DFT results

crystal	space group	system	method	remark	result
gas-phase ion-pair formation e⁻ + Ru(allyl)Br(CO)3 → RuBr(CO)3⁻ + allyl⁺ + e⁻	-	-	PBE0-D3(BJ)//ωB97X-D3(BJ)	not checked against measurements	thermodynamic threshold energy at 0 K 7.86 eV
amorphous In-Ga-Zn oxide (In:Ga:Zn = 1:1:4)	-	O atom (bonded to 4 Zn; 2.95 Å from the defect) at an O vacancy holding one H (charge +1; as H on metal; the missing O was bonded to 1 Ga and 3 Zn; nearest metals Ga at 1.7 Å, Zn at 1.9 Å, Zn at 2.5 Å, Zn at 2.6 Å and Zn at 3.2 Å)	r²SCAN	not checked against measurements; a learned potential made the glass; includes a lasting rearrangement of the glass; without the cell's charged background, about 0.2 eV higher per unit of positive charge; with the core hole its sign may differ	ΔE_B(O 1s, initial state) with respect to the pristine-film O average -0.12 eV; initial-state O 1s core-level binding energy shift relative to the same atom in the defect-free structure -0.14 eV
amorphous Al2O3 on amorphous In3GaZn2O8	-	Al atom (bonded to 4 O at 1.74 to 1.88 Å; 2.7 Å from the defect's centre; 5.0 Å into the amorphous Al2O3 from the interface) at an O vacancy with added N (charge +1; 5.2 Å into the amorphous Al2O3 from the interface) in a stack	r²SCAN ΔSCF on HSE06 geometries	atoms' shifts narrowly missed their lab check; one small model of the interface; includes a wider rearrangement of the stack; the frozen core made Al's shifts 12% off in test molecules	core-level shift (CLS) of Al 2p from its mean binding energy inside the pristine (defect-free) amorphous Al2O3 0.31 eV
OH/H-terminated Ge(100)-(2×1) (one of each per dimer, all OH on the same side of the dimer row)	-	band of the antisymmetric C-H stretch of CH3 bonded to C (6 modes per cell) at the reacting site after the step O-H* + Hf(NEtMe)4 → O-Hf(NEtMe)3* + HNEtMe, cell covering 1.3 square nanometres	r²SCAN+rVV10	the product may have lower forms	harmonic wavenumber of the lowest mode in the band 3057 1/cm; harmonic vibrational frequency of the band's highest mode 3097 1/cm; ν̃_harm (E ⊥ surface) 3077 1/cm; ν̃_harm for in-plane polarised light 3092 1/cm
clean GaAs(001)-c(4×4)α	-	reaction As2(g) → As2* (adsorption of a growth species), 1.28 nm² cell	rev-vdW-DF2//r²SCAN+rVV10	not checked against measurements	adsorbate binding energy E_b (negative if bound) -1.14 eV
amorphous gallium-zinc oxide (2:1 Ga:Zn)	-	Zn atom (bonded to 4 O; 2.45 Å from the defect) at interstitial H (charge +1; as a hydroxyl; nearest metals Ga at 2.4 Å, Zn at 2.5 Å, Ga at 2.7 Å, Ga at 2.8 Å and Zn at 2.8 Å)	LAK on r²SCAN geometries	such values missed their lab check; a learned potential made the glass	⁶⁷Zn quadrupolar coupling constant C_Q 19.6 MHz
dissociation of adsorbed SiClI into adsorbed SiI and an adsorbed Cl atom on Si-terminated PtSi(011) (axes b < a < c)	-	-	harmonic transition-state theory on optB88-vdW//rev-vdW-DF2	the same calculation in rev-vdW-DF2 missed its lab check on barriers	200 °C forward rate constant, log10(k/s⁻¹) 8.3; 300 °C forward rate constant, log10(k/s⁻¹) 9.1; 400 °C forward rate constant, log10(k/s⁻¹) 9.6; lg(k_rev/s⁻¹) at 300 °C, site-normalised, unit coverages 5.0
perovskite polymorph of KTaO3	-	(001) film, +2% biaxial epitaxial strain, Amm2, a_pc ≤ b_pc	PBEsol	the same calculation in r2SCAN+rVV10 missed its lab check; the cell is polar, so this may be a frozen ferroelectric's response; r2SCAN+rVV10 missed a lab check of how strain shifts anatase's soft mode; the soft mode is very sensitive to the pseudopotentials	wavenumber of the soft transverse optical phonon polarised along a 191 1/cm; soft-mode wavenumber along b 191 1/cm; frequency of the c-polarised soft phonon 159 1/cm; soft-mode fraction of the ionic dielectric constant along a 0.52; soft-mode fraction of the ionic dielectric tensor component ε_ion,bb 0.52; soft-mode share of the c-axis lattice permittivity 0.14
wurtzite-type Al0.75Sc0.25N with lanthanum substituted on 16.7% of the cation sites	-	(0001) film, equibiaxial strain +1%, one SQS realization (Al28Sc12La8N48), single polarization domain	PBEsol	the same calculation in r2SCAN+rVV10 missed its lab check	effective piezoelectric coefficient d33,f of a clamped film along the film normal 13.69 pm/V
reaction CHC* + O* → C2* + OH* on the Cu(111) surface	-	-	r²SCAN+rVV10//rev-vdW-DF2	the same calculation in rev-vdW-DF2 missed its lab check	activation barrier from reactants adsorbed at infinite separation 0.98 eV
β-Si3N4(10-10) slab with 2.3 HF adsorbed per nm² of its initially bare face	-	simulation cell with a 1.32 nm² cross-section parallel to the surface	r²SCAN+rVV10	a rebuilt layer, which a real surface needn't reach	initial mean Bader charge of surface N later bonded to 1 added H -2.28 e; mean net atomic charge (Bader) after modification, surface N with 1 added H neighbors -2.03 e; initial mean bond distance to back-bonded Si neighbors, intact bonds, for surface N that takes up 1 added H 1.614 angstrom; ⟨d(N–Si)⟩ of the intact back bonds after modification for surface N bonded to 1 of the added H atoms 1.692 angstrom
HF2⁻-mediated Si–N bond scission in the SiCN model cluster Si(NH2)3-NHSi(CH3)3 in water	-	3 added explicit waters, c(etchant) = 1 mol/L, along the associative path	ωB97M-V/SMD//B3LYP-D4	this method missed its lab check; the change with temperature is unreliable; probably overstates the barrier, as another protonated group would leave first; ωB97M-V's Si-N barriers are far below those from measured etch rates	effective activation Gibbs energy at 80 °C (maximum rise above the lowest preceding minimum, reactants included) 50.4 kJ/mol; common logarithm of the transition-state theory (TST) rate per bond per second in 1 molar etchant at 80 °C 5.4
α-cristobalite SiO2(101) with 4.9 single Si-OH groups per nm²	-	reaction O-AlMeCl* + H2O → O-AlCl(OH)* + CH4 (co-reactant's ligand exchange; following O-H* + AlMe2Cl → O-AlMeCl* + CH4; the grafted Al is bonded to one O and one OH of the surface), cell cross-section 1.63 nm² parallel to the surface	transition-state theory on RPBE//r²SCAN+rVV10	r2SCAN+rVV10 missed its lab check on barriers	base-10 logarithm of the per-site rate (s⁻¹, per free site) of barrier crossing from the gas at 1 Torr and 200 °C -2.5; base-10 logarithm of the per-site rate (s⁻¹, per free site) of barrier crossing from the gas at 1 Torr and 300 °C -1.9; base-10 logarithm of the per-site rate (s⁻¹, per free site) of barrier crossing from the gas at 1 Torr and 400 °C -1.5; common logarithm of the rate constant in s⁻¹ for the adsorbed reactant to cross the barrier at 100 °C -2.5; common logarithm of the rate constant in s⁻¹ for the adsorbed reactant to cross the barrier at 200 °C 0.5; common logarithm of the rate constant in s⁻¹ for the adsorbed reactant to cross the barrier at 300 °C 2.4
clean Ru(0001) surface	-	band of the umbrella of CH3 bonded to C (one mode per cell) at the reacting site before the step Et* + H* → C2H6 (earlier: C2H6 dissociates at a bond to H), cell covering 1.0 square nanometres	r²SCAN+rVV10	such values missed their lab check in r2SCAN+rVV10	ω_harm 1377 1/cm; harmonic band position after H → D exchange 1079 1/cm
NaCl-type yttrium(III) phosphide	-	geometry optimized at the r²SCAN level	PBEsol	-	ballistic conductance per unit area across the (001) plane 0.118 ×10¹⁵ S/m²; ballistic conductance per unit area across the (110) plane 0.121 ×10¹⁵ S/m²; ballistic conductance per unit area across the (111) plane 0.124 ×10¹⁵ S/m²
Ca and Zr co-doped wurtzite GaN (8.33% and 8.33% of cation sites, respectively)	-	zero stress, one Ga40Ca4Zr4N48 SQS supercell, coherent switching path through the planar layered-hexagonal structure	r²SCAN+rVV10	this method missed its lab check; real films switch at far lower fields	intrinsic coercive field from max. dE/dP along the path, forward switching 31.4 MV/cm; intrinsic coercive field for backward switching, from the steepest slope of the energy path 28.3 MV/cm
the aqueous conversion of [AsO2(HO2)(OH)]⁻ (tetrahedral, singlet, ligand bound by 1 O, protonated at O) to [AsO(HO2)(OH)3]⁻ (trigonal bipyramidal, singlet, ligand bound by 1 O, protonated at O)	-	balanced by liquid water; ligand, in any protonation state: peroxide	PBE0-D3(BJ)/SMD//B3LYP-D4 with no outer waters	not checked against measurements	standard Gibbs energy change (ΔG°, 25 °C) 28.6 kJ/mol
clean Rh(111) surface	-	C atom (bonded to 2 C and N, and to Rh of the surface) of intact adsorbed aniline, at a coverage of 1.01/nm²	r²SCAN+rVV10	-	length of the shortest carbon–carbon bond 1.43 angstrom; largest bonded C–C distance 1.46 angstrom; r(C-N) 1.44 angstrom; adsorbate–substrate bond distance d(C–Rh) 2.19 angstrom; vertical offset Δz from the highest non-H atom of the pre-adsorption surface 2.1 angstrom
gaseous [BEt3]2	-	-	PBE0-D3(BJ)	-	interatomic distance between the central boron atom and the carbon atom of the ligand 1.572 angstrom; IAO atomic charge at the B center 0.36 e; Bader charge of the central B atom 1.99 e; internuclear distance between the central atoms 4.007 angstrom
gas-phase dissociative electron attachment e⁻ + CrO2H(OiPr) → CrO2H⁻ + OiPr	-	-	B2GP-PLYP-D3(BJ)//ωB97X-D3(BJ)	not checked against measurements; the double hybrid and the other functionals disagree	thermodynamic threshold energy at 0 K 2.17 eV
ScIr3B4	P63/m, No. 176	geometry optimized at the r²SCAN level	PBEsol + Boltzmann transport with a constant relaxation time	the same calculation in r2SCAN missed its lab check on Hall coefficients for a constant mean free path	low-field ordinary Hall constant at 295 K for a field applied along the a direction (positive if hole-like) 45.4 ×10⁻¹⁰ m³/C; low-field ordinary R_H (295 K, H ∥ c) 19.8 ×10⁻¹⁰ m³/C; orientationally averaged weak-field ordinary Hall coefficient at 295 K 36.9 ×10⁻¹⁰ m³/C
bare Si(100) in the p(2×2) buckled-dimer reconstruction	-	surface Si atom (bonded to 3 Si, and to Al of the adsorbate; 0.1 Å below the adsorbate-free surface's top heavy atom; one of 2 alike) beside reacted AlMe3 (split into C2H6Al (on Si) and CH3 (on Si)), at a coverage of 0.85/nm²	r²SCAN+rVV10	other products may be lower	length of the shortest silicon–silicon bond 2.36 angstrom; largest bonded Si–Si distance 2.41 angstrom; length of the Si-Al bond to the adsorbed species 2.58 angstrom
free-standing (011) slab of polar orthorhombic (Pca21) ZrO2 with 8 cation layers	-	c-axis polarization, per 38 Å² cell: 1 extra F⁻ on the positive side, 1 extra H⁺ on the negative side	r²SCAN+rVV10	not checked against measurements	average bond length in cation layer 7 from the positive polar surface 2.154 angstrom; average bond length in cation layer 8 from the positive polar surface 2.095 angstrom
indium gallium zinc oxide	P2/m, No. 10	complex of a zinc-on-gallium antisite defect and a zinc-on-gallium antisite defect, Ga and Zn ordered in rows, charge -1, spin 1/2, about Cs symmetry, nucleus: Zn with 4 O at 1.94 to 2.00 Å, 2.46 Å from the atom with the most spin	r²SCAN on HSE06 geometries	the isotropic part lacks core polarization	⁶⁷Zn Fermi contact parameter a -26.7 MHz; b(⁶⁷Zn) (hyperfine convention A∥ = a + 2b) 5.06 MHz